First-principles data

Formula  Space group  Case  Functional  Remark  Result
a-In–Ga–Zn–O with cation ratio In:Ga:Zn = 3:2:1  -  O atom (of a hydroxyl; neighbours Zn at 2.08 Å (which has 4 O), In at 2.15 Å (6 O), In at 2.32 Å (6 O); H at 0.999 Å; 1.0 Å from the defect) at interstitial H (charge +1; as a hydroxyl; nearest metals In at 2.5 Å, Zn at 2.5 Å, Zn at 2.8 Å, In at 2.9 Å and In at 3.0 Å)  LAK with a full core hole on r²SCAN geometries  such values missed their lab check; a learned potential made the glass  O K-edge NEXAFS onset shift referenced to the same atom without the defect 1.78 eV; O K-edge absorption centroid shift relative to the same atom without the defect 1.05 eV
MgO (magnesium oxide)  Fm3̄m, no. 225  magnesium-site iron, total spin moment of 4 μB in the 0 charge state and 3 μB in the -1 charge state  hybrid DFT (HSE06)  such values missed their lab check  spectral width of the emission at T = 0 K (h⁺ capture, initial q = -1) 0.72 eV
bare Rh(100) following chlorine adsorption, 0.9 × 10¹⁴ cm⁻² Cl added  -  reaction 1/2 Cl2(g) → Cl(surface), 1.15 nm² supercell  RPBE//r²SCAN+rVV10  r2SCAN+rVV10 missed its lab check  mean reaction energy between zero coverage and this coverage -1.84 eV
bare GaN(10-10)  -  band of the Ga-N stretch of N bonded to three Ga and Hf (mixed with the antisymmetric Hf-N stretch of N bonded to three Ga and Hf; symmetric Ga-N stretch of N bonded to three Ga and Hf; the lower in wavenumber of 2 such; one mode per cell) at the reacting site after the step HfCl4 → HfCl3* + Cl*, 1.0 nm² cell  DFT (PBEsol)  the product may have lower forms  vibrational frequency in the harmonic approximation 436 cm⁻¹